Calculated properties

At the r²SCAN level, a (110)-oriented surface of CoNiPd2 [Pmm2] (slab thickness = 8.5 Å) shows a density of electronic states g(E) within roughly 0.2 eV on either side of the Fermi level of 0.929 states/eV per atom, a spin polarization P close to the Fermi level of -70.26 % and a max. atomic spin moment m_s of 2.223 μB. According to LDA, a (100)-oriented surface of BaNi2P2 [I4/mmm] (slab thickness = 5.9 Å) has a density of electronic states g(E) within roughly 0.2 eV on either side of the Fermi level of 0.639 states/eV per atom. According to GGA-PBEsol, a (110)-oriented surface of Co3Pd2 [I4/mmm] (slab thickness = 3.7 Å) has a density of electronic states g(E) within roughly 0.2 eV on either side of the Fermi level of 1.283 states/eV per atom, a spin polarization P close to the Fermi level of -78.27 % and a max. atomic spin moment m_s of 1.986 μB. According to GGA-PBE, a (11-20)-oriented surface of CuNi [P-6m2] (slab thickness = 8.6 Å) has a density of electronic states g(E) within roughly 0.2 eV on either side of the Fermi level of 1.061 states/eV per atom and a max. atomic spin moment m_s of 0.414 μB. At the revPBE+D3(BJ) level, a (110)-oriented surface of AuIn [P4/mmm] (slab thickness = 13.0 Å) (remark: doubtful) shows a density of electronic states g(E) within roughly 0.2 eV on either side of the Fermi level of 0.300 states/eV per atom. At the revPBE level, a (100)-oriented surface of ordered NiGe0.5Si0.5 [Pmn2_1] (slab thickness = 10.2 Å) shows a density of electronic states g(E) within roughly 0.2 eV on either side of the Fermi level of 0.399 states/eV per atom. According to GGA-PBE, a (100)-oriented surface of MoTa [Cmmm] (slab thickness = 9.6 Å) has a density of electronic states g(E) within roughly 0.2 eV on either side of the Fermi level of 1.214 states/eV per atom. According to GGA-PBE, a (110)-oriented surface of Al3CoTi2 [P4mm] (slab thickness = 4.1 Å) has a density of electronic states g(E) within roughly 0.2 eV on either side of the Fermi level of 1.155 states/eV per atom. According to GGA-PBE, ordered Hf0.5Ti0.5GeSi [F222] has a density of electronic states g(E) within roughly 0.2 eV on either side of the Fermi level of 0.348 states/eV per atom, an arithmetic mean of the Voigt and Reuss shear moduli of 92.14 GPa, a VRH Young's modulus of 221.6 GPa, a Poisson's ratio (Voigt–Reuss–Hill average) of 0.203, a polycrystalline P-wave velocity of 5.811 km s⁻¹ and an aggregate shear-wave velocity V_S of 3.548 km s⁻¹. At the PW91 level, ordered W0.8Mo0.2 [R-3m] shows a density of electronic states g(E) within roughly 0.2 eV on either side of the Fermi level of 0.502 states/eV per atom. According to PW91, Al5Cu3Ni2 [Cm] has a density of electronic states g(E) within roughly 0.2 eV on either side of the Fermi level of 0.285 states/eV per atom. According to r2SCAN+rVV10+SOC, orthorhombic PdSi has a density of electronic states g(E) within roughly 0.2 eV on either side of the Fermi level of 0.224 states/eV per atom.